- a-InGaZnO (In:Ga:Zn = 3:2:1), O atom (bonded to 3 In and 1 Ga; 3.33 Å from the defect) at interstitial H (charge -1; as a hydroxyl; nearest metals Ga at 2.4 Å, In at 2.8 Å, Zn at 2.9 Å, Zn at 3.0 Å and Ga at 3.6 Å): r²SCAN (remark: such values missed their lab check; a learned potential made the glass; it may ionize in a larger cell; metals trap two of the electrons, and in HSE06 such forms are almost never as stable as charge +1; includes a lasting rearrangement of the glass) ¹⁷O quadrupolar coupling constant C_Q 3.68 MHz, quadrupolar asymmetry 0.26
- InGaZnO4 (amorphous, quench rate = 3 K/ps), O atom (bonded to 1 In, 1 Ga and 1 Zn; 2.58 Å from the defect) at interstitial H (charge -1; as a hydroxyl; nearest metals Ga at 2.3 Å, Zn at 2.4 Å, Zn at 2.5 Å, Zn at 2.6 Å and In at 2.6 Å): HSE06 on r2SCAN geometries (remark: such values missed their lab check; a learned potential made the glass; it may ionize in a larger cell; metals trap two of the electrons, and in HSE06 such forms are almost never as stable as charge +1) ¹⁷O quadrupolar coupling constant C_Q 5.42 MHz
- amorphous In-Ga-Zn oxide (In:Ga:Zn = 2:1:3), O atom (bonded to 2 In and 1 Ga; 2.80 Å from the defect) at an O vacancy holding two H (charge +2; as one H on metal and a hydroxyl; the missing O was bonded to 2 In and 2 Zn; nearest metals In at 2.1 Å, In at 2.2 Å, Zn at 2.6 Å, Zn at 3.1 Å and Zn at 3.2 Å): LAK on r2SCAN geometries (remark: such values missed their lab check; a learned potential made the glass) ¹⁷O quadrupolar coupling constant C_Q 3.38 MHz
- a-In-Zn-O (cation ratio In:Zn = 5:1), O atom (bonded to 4 In; 2.99 Å from the defect) at interstitial H (charge +1; as a hydroxyl; nearest metals In at 2.6 Å, In at 2.8 Å, In at 2.9 Å, In at 2.9 Å and In at 3.1 Å): LAK on r2SCAN geometries (remark: such values missed their lab check; a learned potential made the glass) ¹⁷O quadrupolar coupling constant C_Q 3.04 MHz
- a-InGaZnO (In:Ga:Zn = 1:2:1), O atom (bonded to 2 Ga and 1 Zn at 1.88 to 1.95 Å), defect-free, quenched sample 7: LAK on r2SCAN geometries (remark: such values missed their lab check; a learned potential made the glass) ¹⁷O quadrupolar coupling constant C_Q 5.24 MHz
- a-InGaZnO (In:Ga:Zn = 1:3:2), O atom (bonded to 1 In, 1 Ga and 1 Zn; 3.11 Å from the defect) at an O vacancy (charge 0; the missing O was bonded to 1 In, 1 Ga and 2 Zn; nearest metals In at 1.5 Å, Zn at 1.8 Å, Ga at 2.0 Å, Zn at 2.5 Å and Ga at 3.6 Å): HSE06 on r2SCAN geometries (remark: such values missed their lab check; a learned potential made the glass; the sign means little, as η is near 1) ¹⁷O quadrupolar coupling constant C_Q -4.54 MHz
- amorphous In-Ga oxide (In:Ga = 1:2), O atom (bonded to 1 In and 2 Ga at 1.85 to 2.06 Å), defect-free, quenched sample 3: r2SCAN with semicore states (remark: such values missed their lab check; a learned potential made the glass) ¹⁷O quadrupolar coupling constant C_Q 5.29 MHz
- a-InGaZnO (In:Ga:Zn = 1:1:2), O atom (neighbours Ga at 1.83 Å (which has 4 O), Zn at 1.89 Å (3 O), In at 2.11 Å (5 O); 3.67 Å from the defect) at an O vacancy (charge +2; the missing O was bonded to 1 In and 2 Zn; nearest metals Zn at 2.0 Å, Zn at 2.4 Å, In at 2.7 Å, Ga at 3.1 Å and Ga at 3.5 Å): LAK on r2SCAN geometries (remark: such values missed their lab check; a learned potential made the glass) ¹⁷O quadrupolar coupling constant C_Q 4.91 MHz, quadrupolar asymmetry 0.35
- a-In-Zn-O (cation ratio In:Zn = 2:1), O atom (bonded to 2 In and 2 Zn; 3.03 Å from the defect) at interstitial H (charge -1; as a hydroxyl; nearest metals Zn at 2.4 Å, Zn at 2.7 Å, Zn at 2.7 Å, In at 2.8 Å and In at 2.9 Å): r²SCAN (remark: such values missed their lab check; a learned potential made the glass; it may ionize in a larger cell; metals trap two of the electrons, and in HSE06 such forms are almost never as stable as charge +1; includes a lasting rearrangement of the glass) ¹⁷O quadrupolar coupling constant C_Q -3.12 MHz, quadrupolar asymmetry 0.47
- a-In-Ga-O (cation ratio In:Ga = 3:1), O atom (bonded to 2 In and 1 Ga at 1.82 to 2.15 Å), defect-free, quenched sample 6: r2SCAN with semicore states (remark: such values missed their lab check; a learned potential made the glass) ¹⁷O quadrupolar coupling constant C_Q 5.48 MHz
- a-In-Ga-O (cation ratio In:Ga = 2:1), O atom (bonded to 3 In and 1 Ga; 2.50 Å from the defect) at an O vacancy holding two H (charge 0; as two H on metals; the missing O was bonded to 4 In; nearest metals In at 2.2 Å, In at 2.2 Å, In at 2.3 Å, In at 2.4 Å and Ga at 3.7 Å): LAK on r2SCAN geometries (remark: such values missed their lab check; a learned potential made the glass) ¹⁷O quadrupolar coupling constant C_Q -2.04 MHz
- a-InGaZnO (In:Ga:Zn = 3:1:1), O atom (bonded to 3 In and 1 Zn; 3.40 Å from the defect) at an O vacancy holding one H (charge -1; as H on metal; the missing O was bonded to 3 In and 1 Ga; nearest metals Ga at 1.6 Å, In at 1.8 Å, In at 2.3 Å, In at 2.7 Å and In at 3.4 Å): LAK on r2SCAN geometries (remark: such values missed their lab check; a learned potential made the glass; metals trap two of the electrons, and in HSE06 such forms are almost never as stable as charge +1) ¹⁷O quadrupolar coupling constant C_Q -3.06 MHz
- a-In-Zn-O (cation ratio In:Zn = 1:5), O atom (bonded to 4 Zn at 1.93 to 2.04 Å), defect-free, quenched sample 5: LAK on r2SCAN geometries (remark: such values missed their lab check; a learned potential made the glass; the sign means little, as η is near 1) ¹⁷O quadrupolar coupling constant C_Q -2.50 MHz
- amorphous Ga2O3, O atom (bonded to 3 Ga; 3.00 Å from the defect) at an O vacancy (charge 0; the missing O was bonded to 3 Ga; nearest metals Ga at 1.4 Å, Ga at 1.6 Å, Ga at 2.3 Å, Ga at 3.1 Å and Ga at 3.6 Å): r²SCAN (remark: such values missed their lab check; a learned potential made the glass) ¹⁷O quadrupolar coupling constant C_Q 4.89 MHz, quadrupolar asymmetry 0.40
- amorphous In2O3, O atom (bonded to 4 In; 2.93 Å from the defect) at interstitial H (charge -1; as a hydroxyl; nearest metals In at 2.3 Å, In at 2.6 Å, In at 2.7 Å, In at 2.9 Å and In at 3.0 Å): LAK on r2SCAN geometries (remark: such values missed their lab check; a learned potential made the glass; metals trap two of the electrons, and in HSE06 such forms are almost never as stable as charge +1; includes a lasting rearrangement of the glass) ¹⁷O quadrupolar coupling constant C_Q 4.37 MHz
- a-Ga-Zn-O (cation ratio Ga:Zn = 5:1), O atom (bonded to 2 Ga and 1 Zn; 2.54 Å from the defect) at interstitial H (charge -1; as a hydroxyl; nearest metals Ga at 2.5 Å, Zn at 2.5 Å, Ga at 2.6 Å, Ga at 2.7 Å and Ga at 2.9 Å): r²SCAN (remark: such values missed their lab check; a learned potential made the glass; metals trap two of the electrons) ¹⁷O quadrupolar coupling constant C_Q 5.09 MHz, quadrupolar asymmetry 0.43
- a-In-Zn-O (cation ratio In:Zn = 1:1), O atom (bonded to 4 In; 3.13 Å from the defect) at an O vacancy holding two H (charge +2; as one H on metal and a hydroxyl; the missing O was bonded to 3 In and 1 Zn; nearest metals Zn at 1.8 Å, In at 2.2 Å, In at 2.3 Å, In at 2.8 Å and In at 3.0 Å): LAK on r2SCAN geometries (remark: such values missed their lab check; a learned potential made the glass) ¹⁷O quadrupolar coupling constant C_Q -3.20 MHz
- a-In-Ga-O (cation ratio In:Ga = 1:1), O atom (bonded to 1 In and 2 Ga; 3.71 Å from the defect) at an O vacancy with one H 3.7 Å away (charge -1; as H on metal; the missing O was bonded to 1 In and 2 Ga; the metals nearest to the vacant site are In at 1.5 Å, In at 2.0 Å, In at 2.4 Å, In at 3.3 Å and Ga at 3.3 Å): LAK on r2SCAN geometries (remark: such values missed their lab check; a learned potential made the glass; it may ionize in a larger cell; metals trap two of the electrons, and in HSE06 such forms are almost never as stable as charge +1) ¹⁷O quadrupolar coupling constant C_Q 5.01 MHz
- amorphous In-Ga-Zn oxide (In:Ga:Zn = 1:4:1), O atom (bonded to 1 In, 2 Ga and 1 Zn; 2.57 Å from the defect) at an O vacancy holding one H (charge -1; as H on metal; the missing O was bonded to 3 Ga and 1 Zn; nearest metals Ga at 1.5 Å, Ga at 1.8 Å, Zn at 2.2 Å, Ga at 2.4 Å and Zn at 3.4 Å): LAK on r2SCAN geometries (remark: such values missed their lab check; a learned potential made the glass; it may ionize in a larger cell; metals trap two of the electrons, and in HSE06 such forms are almost never as stable as charge +1) ¹⁷O quadrupolar coupling constant C_Q 2.89 MHz
- a-Ga-Zn-O (cation ratio Ga:Zn = 2:1), O atom (bonded to 1 Ga and 2 Zn; 2.99 Å from the defect) at an O vacancy holding one H (charge +1; as H on metal; the missing O was bonded to 3 Ga; nearest metals Ga at 1.8 Å, Ga at 1.9 Å, Ga at 2.8 Å, Ga at 3.5 Å and Ga at 3.7 Å): r²SCAN (remark: such values missed their lab check; a learned potential made the glass; includes a lasting rearrangement of the glass) ¹⁷O quadrupolar coupling constant C_Q -4.25 MHz, quadrupolar asymmetry 0.76
- a-InGaZnO (In:Ga:Zn = 2:1:2), O atom (bonded to 2 Ga and 1 Zn; 2.36 Å from the defect) at an O vacancy (charge +2; the missing O was bonded to 2 In and 1 Ga; nearest metals Ga at 2.0 Å, In at 2.4 Å, In at 2.4 Å, Zn at 3.1 Å and Ga at 3.3 Å): HSE06 on r2SCAN geometries (remark: such values missed their lab check; a learned potential made the glass) ¹⁷O quadrupolar coupling constant C_Q 5.42 MHz
- amorphous In-Ga-Zn oxide (In:Ga:Zn = 1:1:4), O atom (bonded to 1 Ga and 3 Zn; 3.67 Å from the defect) at an O vacancy with one H 4.2 Å away (charge -1; as H on metal; the missing O was bonded to 1 In and 3 Zn; the metals nearest to the vacant site are Ga at 1.5 Å, In at 1.8 Å, Zn at 2.5 Å, Zn at 2.6 Å and Zn at 3.3 Å): LAK on r2SCAN geometries (remark: such values missed their lab check; a learned potential made the glass; metals trap two of the electrons, and in HSE06 such forms are almost never as stable as charge +1) ¹⁷O quadrupolar coupling constant C_Q 3.90 MHz
- a-In-Zn-O (cation ratio In:Zn = 1:2), O atom (bonded to 2 In and 2 Zn; 3.29 Å from the defect) at interstitial H (charge -1; as H on metal; nearest metals Zn at 1.6 Å, In at 1.8 Å, Zn at 2.3 Å, Zn at 3.3 Å and In at 3.4 Å): LAK on r2SCAN geometries (remark: such values missed their lab check; a learned potential made the glass; usually not the lowest form at this charge) ¹⁷O quadrupolar coupling constant C_Q -1.03 MHz
- a-In-Zn-O (cation ratio In:Zn = 1:3), O atom (of a hydroxyl; neighbours Zn at 2.07 Å (which has 5 O), Zn at 2.17 Å (4 O), In at 2.21 Å (5 O); H at 0.982 Å; 0.98 Å from the defect) at interstitial H (charge -1; as a hydroxyl; nearest metals In at 2.4 Å, In at 2.5 Å, Zn at 2.6 Å, Zn at 2.8 Å and In at 3.0 Å): r²SCAN (remark: such values missed their lab check; a learned potential made the glass; it may ionize in a larger cell; metals trap two of the electrons, and in HSE06 such forms are almost never as stable as charge +1) ¹⁷O quadrupolar coupling constant C_Q -5.97 MHz, quadrupolar asymmetry 0.60